Computed values

Task: estimate the r2SCAN+rVV10 result for Pt_5 on TiN(111) whose next N layer is fully replaced by O (lowest-energy geometry found, no chemical reaction with the support) (remark: this method missed its lab check; a larger cell may hold a lower, longer shape; rests on an intact structure that is metastable against reacting with the surface; an idealized termination).
Answer: adatom detachment energy (one atom, final state an isolated adatom) 2.14 eV

Q: What does RPBE give for a cluster of 4 Au atoms on the clean β-Mo2N(001) surface (lowest-energy geometry found, no chemical reaction with the support) (remark: the same calculation in r2SCAN+rVV10 missed its lab check; the program warned about an electronic state)?
A: The adatom detachment energy (one atom, final state an isolated adatom) is 0.08 eV.

Task: estimate the PBEsol result for a 6-atom Co cluster on bare cubic TaN(100), distorted (lowest form found, unreacted with the surface) (remark: the same calculation in r2SCAN+rVV10 missed its lab check; the program warned about an electronic state; a soft, vacancy-free slab, unlike the real crystal; the flat form isn't level).
Answer: adatom detachment energy (one atom, final state an isolated adatom) 0.85 eV

Task: estimate the r2SCAN+rVV10 result for Ni_3 on Si(111):CH3, one CH3 per outermost Si atom (lowest-energy geometry found, no chemical reaction with the support) (remark: this method missed its lab check; an atom lies within the surface; may include a change of the surface itself; the flat form isn't level).
Answer: adatom detachment energy (one atom, final state an isolated adatom) 1.92 eV